- zb-GaN:Y with Y on 16.7% of cation sites, zero stress, one Ga40Y8N48 special quasirandom structure (SQS): r²SCAN (remark: not checked against measurements) total energy relative to the wurtzite structure 48.0 meV per formula unit
- zinc blende AlN with Zn on 33.3% of the cation sites and Ta on 16.7% of the cation sites, stress-free, one quasi-random Al24Zn16Ta8N48 cell: DFT-LDA (remark: not checked against measurements) total energy relative to the wurtzite structure 46.1 meV per formula unit
- zinc blende AlN doped with Ge on 18.8% of cation sites, charge-compensated by cation vacancies on 6.25% of cation sites, zero stress, one Al36Ge9N48 special quasirandom structure (SQS): HSE06 on r2SCAN+rVV10 geometries (remark: not checked against measurements) total energy relative to the wurtzite structure 61.2 meV per formula unit
- layered hexagonal (held flat) Al0.67Sc0.33N with Ga on 16.7% of the cation sites, stress-free, one quasi-random Al24Sc16Ga8N48 cell: GGA-PBEsol (remark: not checked against measurements) total energy relative to the wurtzite structure 87.7 meV per formula unit
- halite-type Ga0.75Sc0.25N with lutetium replacing 16.7% of the host cations, zero stress, one Ga28Sc12Lu8N48 special quasirandom structure (SQS): r2SCAN+rVV10 (remark: this method missed its lab check) total energy relative to the wurtzite structure 265.8 meV per formula unit
- AlN with dual cation substitution by Ca (33.3%) and Ta (16.7%) in the layered-hexagonal (h-BN-type) phase, layers held planar, zero stress, one Al24Ca16Ta8N48 special quasirandom structure (SQS): r²SCAN (remark: not checked against measurements) total energy relative to the wurtzite structure 88.3 meV per formula unit
- halite-type AlN with indium replacing 16.7% of the host cations, zero stress, one Al40In8N48 special quasirandom structure (SQS): r2SCAN+rVV10 (remark: this method missed its lab check) total energy relative to the wurtzite structure 422.7 meV per formula unit
- zb-GaN:Lu with Lu on 16.7% of cation sites, zero stress, one Ga40Lu8N48 special quasirandom structure (SQS): HSE06 on r2SCAN+rVV10 geometries (remark: not checked against measurements) total energy relative to the wurtzite structure 46.3 meV per formula unit